Calculated properties

crystal; symmetry; system; theory; mode kinetic energy fraction on the defect H; fractional contribution to the kinetic energy of the mode from one oxygen atom located 0.97 Å from the defect hydrogen
ordered Hf0.5Zr0.5O2; Pc; pair made of the H interstitial and La incorporated on the Hf sublattice, polar orthorhombic phase, Hf and Zr in alternate (001) planes, charge 0, C1 symmetry, local vibrational mode: the highest of 2, mainly a stretch of O-H; DFT-r2SCAN; 0.94; 0.06